Calculated properties

At the PBEsol level, Hf₃S₈Zr in P-4m2 shows an enthalpy of formation of -1.41 eV atom⁻¹.
At the PBEsol level, MoSi₆W₂ in C222 (-2% biaxial strain in the (010) plane) shows a V/N of 12.9 Å³ per atom.
According to PBEsol, LiBiCr4O8 in I-4m2 (+3.6% uniaxial strain along [100]) has a lattice parameter c of 8.167 Å, a calculated density of 5.893 g cm⁻³, a mean nearest-neighbour (NN) spacing of 1.999 Å, a minimum distance from Bi to its nearest neighbors of 2.161 Å, a longest Bi bond length in the first coordination shell of 2.183 Å and an average transverse strain of -1.581 %.
According to PBE, CaGa2 in P6/mmm (started as P6/mmm) (remark: doubtful: it includes the strain energy of another functional's geometry) has a ΔE relative to R-3m of -132.2 meV/atom.